wurtzite AlN, Li substituting for Al, charge 0, spin 1, about Cs symmetry, nucleus: N with 3 Al at 1.83 to 1.86 Å and 1 Li at 1.90 Å, 3.32 Å from the atom with the most spin, mean of 2 alike
functional: r2SCAN on HSE06 geometries
remark: in a test radical the isotropic part was over 25% off the all-electron value
isotropic ¹⁴N hyperfine coupling a: 4.36 MHz
axial ¹⁴N hyperfine coupling b (A∥ = a + 2b): 2.69 MHz